formula, case, theory, remark, result
a Si dangling bond (backed by two O and one Si) near the interface of SiO2 on Si(001) (model 2), "0.9 Å into the amorphous SiO2 from interface 1, total charge 0, reaction: Si-H + H2O → Si-OH + H2", r²SCAN, one path at one site in one model; not checked against measurements, forward reaction barrier 1.47 eV
Si dangling bond back-bonded to two O atoms and one Si atom near the SiO2/Si0.75Ge0.25(110) interface (Si0.75Ge0.25 strained to Si), "1.4 Å into the amorphous SiO2 from interface 1, total charge 0, reaction: Si• + HF → Si-F + H", r2SCAN+rVV10, one path at one site in one model; not checked against measurements, "forward reaction barrier 0.79 eV; Ea,rev 1.73 eV; energy difference between final and initial states, E_f − Ei -0.95 eV"
Si dangling bond with two Si and one O back bonds near the interface of Si(001) with a HfO2/SiO2 stack, "0.6 Å into the Si from interface 1, the upper (001) face of Si against SiO2, total charge 0, reaction: Si• + H2S → Si-SH + H", HISS, "one path at one site in one model; the released atom ends up bonded, not free; more than one step, with one saddle converged; not checked against measurements", "forward reaction barrier 0.36 eV; Ea,rev 1.40 eV"
regular hafnium-oxygen bond near the interface of amorphous HfO2 on amorphous InGaZn4O7, "1.7 Å into the amorphous HfO2 from interface 2, total charge 0, reaction: Hf-O + H2 → Hf-H + H-O", RPBE, one path at one site in one model; not checked against measurements, "forward reaction barrier 0.30 eV; Ea,rev 0.56 eV; energy difference between final and initial states, E_f − Ei -0.27 eV"
Si DB backed by three N atoms near the interface of Si3N4 with the polar faces of GaN, "1.0 Å into the amorphous Si3N4 from interface 2, the N face, (000-1), of GaN against Si3N4, total charge 0, reaction: Si• + H2O → Si-OH + H", HSE06, "one path at one site in one model; the released atom ends up bonded, not free; not checked against measurements", forward reaction barrier 0.31 eV
an N dangling bond (backed by two Si) near the interface of Si3N4 on Si(001), "0.4 Å into the Si from interface 1, total charge 0, reaction: N• + H2 → N-H + H", HSE06, "one path at one site in one model; the released atom ends up bonded, not free; the reactants have a lower arrangement; not checked against measurements", forward reaction barrier 0.22 eV
"near-interface trivalent silicon (two Si back bonds, one O back bond), Al2O3 on Si(001)", "0.6 Å into the Si from interface 1, the upper (001) face of Si against Al2O3, total charge 0, reaction: Si-H + HF → Si-F + H2", r2SCAN+rVV10, one path at one site in one model; not checked against measurements, "forward reaction barrier 1.64 eV; Ea,rev 1.44 eV; energy difference between final and initial states, E_f − Ei 0.21 eV"
a regular C-C bond near the interface of SiO2 on the polar faces of 4H-SiC (model 4), "1.1 Å into the 4H-SiC from interface 1, the Si face, (0001), of 4H-SiC against SiO2, total charge 0, reaction: C-C + H2 → C-H + H-C", HSE06, one path at one site in one model; not checked against measurements, "forward reaction barrier 3.63 eV; Ea,rev 3.58 eV; energy difference between final and initial states, E_f − Ei 0.05 eV"